DFT results

Task: estimate the PBEsol result for CoNiCuSi (F-43m, #216).
Answer: density of states N(E) averaged over approximately EF ± 0.4 eV 0.616 states/eV per atom and maximum spin magnetic moment on a single atom 0.000 Bohr magnetons

Q: What does PBEsol+SOC give for Co substituting for Ir (Co_Ir) in L12 NbIr3 (doped with 16.7% cobalt)?
A: The density of states N(E) averaged over approximately EF ± 0.4 eV is 0.574 states/eV per atom.

Task: estimate the PBEsol result for As substituting for N (site 1 of 4) in Hf4ZrCN4 (I4mm) (1 in 20).
Answer: density of states N(E) averaged over approximately EF ± 0.4 eV 0.267 states/eV per atom

Task: estimate the PBEsol result for a neutral Ca-on-Ir antisite in CaNb2Ir2 (I4/mmm) (25-atom cell).
Answer: density of states N(E) averaged over approximately EF ± 0.4 eV 0.678 states/eV per atom